Calculated properties

Compound, System, Theory, Remark, Result
a Ge dangling bond (backed by two O and one Ge) near the interface of GeO2 on Ge(001) (model 2), "1.1 Å into the amorphous GeO2 from interface 1, total charge 0, reaction: Ge• + H2 → Ge-H + H", RPBE, one path at one site in one model; not checked against measurements, forward activation energy 1.56 eV
N3≡Si• dangling bond near the Si3N4/Al0.25Ga0.75N polar-face interfaces, "1.0 Å into the amorphous Si3N4 from interface 2, the N face, (000-1), of Al0.25Ga0.75N against Si3N4, total charge +1, reaction: Si-H + H on an anion → bare Si + H2", HISS, one path at one site in one model; the bonds that change differ from those named; not checked against measurements, forward activation energy 1.98 eV
"O vacancy near the interface of SiO2 on 4H-SiC, polar (0001)/(000-1) faces", "5.2 Å into the amorphous SiO2 from interface 1, the Si face, (0001), of 4H-SiC against SiO2, total charge 0, reaction: Si-Si + HF → Si-F + H-Si", HISS, one path at one site in one model; not checked against measurements, "forward activation energy 1.63 eV; E_a,rev 4.27 eV; energy difference between final and initial states, E_f − E_i -2.64 eV"
a Si dangling bond (backed by two O and one Si) near the interface of SiO2 on Si(001) (model 2), "0.9 Å into the amorphous SiO2 from interface 1, total charge 0, reaction: Si-H → bare Si + H on a nearby anion", HISS, one path at one site in one model; a route with other bond changes is lower; the same calculation in HSE06 missed its lab check, "forward activation energy 3.88 eV; E_a,rev 1.12 eV"
regular Si-O bond near the interface of SiO2 on Si0.75Ge0.25(001) strained to Si, "0.6 Å into the Si0.75Ge0.25 from interface 1, total charge 0, reaction: Si-O + H2O → Si-OH + H-O", r2SCAN+rVV10, one path at one site in one model; not checked against measurements, forward activation energy 1.64 eV
a regular Hf-O bond near the interface of HfO2/nitrided SiO2 on Si(001), "1.1 Å into the amorphous SiO2 from interface 2, the first interface of SiO2 with HfO2, total charge 0, reaction: Hf-O + H2 → Hf-H + H-O", RPBE, one path at one site in one model; the bonds that change differ from those named; an end point may not be fully relaxed; not checked against measurements, "forward activation energy 2.55 eV; E_a,rev 0.67 eV; energy difference between final and initial states, E_f − E_i 1.88 eV"
normal In-O bond near the amorphous SiO2/amorphous InGaZnO4 interface (model 2), "0.4 Å into the amorphous SiO2 from interface 1, total charge 0, reaction: among the atoms of In-O + H2, a step that breaks H-H and forms In-H and O-H", r2SCAN+rVV10, one path at one site in one model; a more direct path may be much lower; not checked against measurements, "forward activation energy 1.58 eV; E_a,rev 0.22 eV"
Si dangling-bond defect of the N_2O≡Si type near the interface of Si2N2O on Si(001), "3.5 Å into the amorphous Si2N2O from interface 1, total charge 0, reaction: Si-H + HF → Si-F + H2", RPBE, one path at one site in one model; not checked against measurements, forward activation energy 1.34 eV